1. stannite Cu2ZnGeSe4 (space group I-42m), Ir substituting for Ge, 1 in 4: hybrid DFT (HSE06) computed widest band gap in the vicinity of the Fermi level 0.535 eV, computed gap between the highest occupied and lowest unoccupied levels 0.000 eV [expt.: undoped Cu2ZnGeSe4 (tetragonal): band gap 1.63 eV]
2. K2CuBr3 (space group Pnma), neutral Br-site vacancy (site 1 of 3), 48-atom supercell: r2SCANh computed widest band gap in the vicinity of the Fermi level 1.414 eV, computed gap between the highest occupied and lowest unoccupied levels 1.266 eV, net spin magnetic moment per cell 1 μ_B, largest single-site spin moment (m_max) 0.169 μ_B
3. Ga6AlP6As (space group R3m): B3PW91 computed widest band gap in the vicinity of the Fermi level 2.446 eV, computed gap between the highest occupied and lowest unoccupied levels 2.446 eV
4. MgScAg2F7 (space group Imm2), Br on the F site (site 1 of 6), substituted fraction x = 1/28: DFT (PBEsol) computed widest band gap in the vicinity of the Fermi level 1.638 eV, computed gap between the highest occupied and lowest unoccupied levels 1.638 eV
5. ScBiSb2Te6 (space group R3m), Hf substituting for Bi, 1 in 4: RS-DDH computed widest band gap in the vicinity of the Fermi level 0.520 eV, computed gap between the highest occupied and lowest unoccupied levels 0.000 eV, net spin magnetic moment per cell 1 μ_B, largest single-site spin moment (m_max) 0.274 μ_B
6. SrZrAs2O8 (space group C2/m): mBEEF computed widest band gap in the vicinity of the Fermi level 4.184 eV, computed gap between the highest occupied and lowest unoccupied levels 4.184 eV
7. alpha-V2O5 (space group Pmmn), Al substituting for V, 1 in 8: DFT (PBEsol) (remark: doubtful) computed widest band gap in the vicinity of the Fermi level 0.716 eV [expt.: undoped V2O5 (Pmmn): band gap 2.2 eV]
8. Al7SiP6As2 (space group P1), close pair: hybrid DFT (HSE06) computed widest band gap in the vicinity of the Fermi level 1.833 eV, computed gap between the highest occupied and lowest unoccupied levels 0.000 eV
9. Na4NpO5 (space group I4/m), Cl on the O site (6-fold site), substituted fraction x = 1/15: hybrid DFT (HSE06) (remark: doubtful) computed widest band gap in the vicinity of the Fermi level 1.344 eV
10. GdBiO4 (space group C2/c): DFT (PBEsol) computed widest band gap in the vicinity of the Fermi level 1.225 eV, computed gap between the highest occupied and lowest unoccupied levels 0.547 eV
11. InAl3As4 (space group P-4m2), Ge on the As site (site 1 of 5), 6.25% Ge substitution: hybrid DFT (HSE06) computed widest band gap in the vicinity of the Fermi level 1.374 eV, computed gap between the highest occupied and lowest unoccupied levels 0.000 eV
12. LaMnF5 (space group C2/c), neutral F-site vacancy (next to 1 La and 1 Mn), 28-atom supercell: hybrid DFT (HSE06) (remark: not the ground state) computed widest band gap in the vicinity of the Fermi level 2.959 eV, computed gap between the highest occupied and lowest unoccupied levels 1.318 eV, largest single-site spin moment (m_max) 4.436 μ_B
13. CdCN2 (space group R-3m), V substituting for Cd, 12.5% V: HSE12s computed widest band gap in the vicinity of the Fermi level 2.794 eV, computed gap between the highest occupied and lowest unoccupied levels 2.794 eV, net spin magnetic moment per cell 3 μ_B, largest single-site spin moment (m_max) 2.682 μ_B
14. CsAuZnTe2 (space group Cmme), Hg substituting for Au, 25% Hg: AK13 (remark: doubtful) computed widest band gap in the vicinity of the Fermi level 1.020 eV
15. Bi2Ti4O11 (space group P-1), P substituting for O (site 5 of 6), 1 in 22: DSH computed widest band gap in the vicinity of the Fermi level 1.789 eV, computed gap between the highest occupied and lowest unoccupied levels 1.789 eV, net spin magnetic moment per cell 1 μ_B, largest single-site spin moment (m_max) 0.308 μ_B [expt.: undoped Bi2Ti4O11 (monoclinic, C2/c): optical gap 3.24 eV (powder, UV-Vis diffuse reflectance)]
16. HgI2Cl (space group P1): HISS computed widest band gap in the vicinity of the Fermi level 3.140 eV, computed gap between the highest occupied and lowest unoccupied levels 3.140 eV
17. IrAsTe (space group P213), neutral Ir-on-As antisite, 48-atom cell: DFT (PBEsol) computed widest band gap in the vicinity of the Fermi level 0.706 eV, computed gap between the highest occupied and lowest unoccupied levels 0.706 eV
18. K2Mg2Si2O7 (space group P-31m), neutral Si-site vacancy, 39-atom supercell: DD-r2SCANH (remark: doubtful) computed widest band gap in the vicinity of the Fermi level 3.485 eV
19. tavorite-type LiCoSO4F, neutral F-site vacancy, 32-atom supercell: DFT (r2SCAN) computed widest band gap in the vicinity of the Fermi level 0.902 eV, computed gap between the highest occupied and lowest unoccupied levels 0.000 eV
20. In5GaP5As (space group Cm), Se on the P site (site 5 of 5), substituted fraction x = 1/15: hybrid DFT (HSE06) computed widest band gap in the vicinity of the Fermi level 1.170 eV, computed gap between the highest occupied and lowest unoccupied levels 0.000 eV
21. NaBC (space group P6_3/mmc), Sr on the Na site, 7.14% Sr substitution: DFT (PBEsol) (remark: doubtful: the moment doesn't fit the electron count, so bands are partly filled on this k-mesh) computed widest band gap in the vicinity of the Fermi level 0.569 eV, computed gap between the highest occupied and lowest unoccupied levels 0.000 eV
22. In2MnTeO8 (space group Cmmm), Tl substituting for In, 25% Tl: r2SCAN+rVV10 computed widest band gap in the vicinity of the Fermi level 0.932 eV, computed gap between the highest occupied and lowest unoccupied levels 0.932 eV
23. Ba3Sn2O7 (space group P2/m): HSE12 computed widest band gap in the vicinity of the Fermi level 4.040 eV, computed gap between the highest occupied and lowest unoccupied levels 4.040 eV
24. K2TlInO4 (space group P2/m), Ga on the In site, substituted fraction x = 1/4: PBE0 computed widest band gap in the vicinity of the Fermi level 3.302 eV, computed gap between the highest occupied and lowest unoccupied levels 3.302 eV